Sc₂Au₄ZnAl (No. 164), (101̄1) facet | r2SCAN meta-GGA | surface energy 1.44 J/m2
Mn₂AlC (No. 194), (202̄1) facet | r2SCAN meta-GGA | surface energy 1.78 J/m2